First-principles data

We ran PET-OMat-S (machine-learned potential) on substitutional Zr on the Y site in YScB4 (yttrium scandium boride) (P6/mmm) (substitution level 1/9) and found that its substitution energy is -1.15 eV. We ran DFT (LDA) on a film with its surfaces parallel to the (110) planes of intermetallic MgCo3Al2 (thickness: approx. 8 Å) and found that its work function is 4.41 eV.